Simulation summary

r2SCAN predicts that Nb16Li15O48 [#146] has an avg. Bader vol. (Li) of 3.1 Å3, an avg. Bader vol. (Nb) of 9.1 Å3 and an avg. Bader vol. (O) of 13.7 Å3. r2SCAN+rVV10 gives La3TlK4S8 [#166] an effective mass of holes in the a–b plane of 1.8 m₀ and a mh* (∥ c) of 6.4 m₀. r2SCAN predicts that SbOCl [P21/c] has a conduction-band effective mass of 1.40 m₀. r2SCAN gives Pr3Co11B4 [P6/mmm] a principal EFG component Vzz at the B site of -0.11 ×10²¹ V/m², an asymmetry parameter η of the B EFG tensor of 0.00, a modulus of the boron nuclear quadrupole coupling e²Qq/h of 0.108 MHz and a highest pure quadrupole resonance frequency of boron of 0.054 MHz. r2SCAN+rVV10 predicts that Cu2Bi2SrO4Se2 [#139] has a NN Bi–O separation of 2.18 Å, a NN Cu–Se separation of 2.43 Å and a NN Sr–O separation of 2.54 Å. r2SCAN predicts that GaCa2N [#63] has a hyperbolic bandwidth of 1.13 eV and an interband ε2 averaged over 800–2500 nm of 18. r2SCAN predicts that MoLaN3 [#11] has a mean atomic volume of 16.9 Å³ per atom. r2SCAN predicts that NaYbMo2O8 [I-4] has an enthalpy of formation of -2.51 eV atom⁻¹.